Simulation summary

r2SCAN+D4+SOC predicts that a substitutional Ga impurity at the Zn site (4-fold site) in Zn4KP3 (R-3m) (1 in 16) (remark: doubtful: it includes the strain energy of another functional's geometry) has a substitution energy E_sub of 0.66 eV.
optB86b-vdW predicts that a substitutional Pb impurity at the In site (site 1 of 2) in In2Sc3Y3N8 (Pm) (1 in 4) (remark: doubtful: it includes the strain energy of another functional's geometry) has a substitution energy E_sub of 1.97 eV.
MACE-MPA-0 (machine-learned potential) gives a substitutional Co impurity at the Ir site in IrFe4Cr (F-43m) (1 in 4) a substitution energy E_sub of 0.85 eV.
PBEsol gives a substitutional Si impurity at the Ge site (site 1 of 2) in Y8Ge5Te (I-4) (1 in 10) a substitution energy E_sub of 0.33 eV.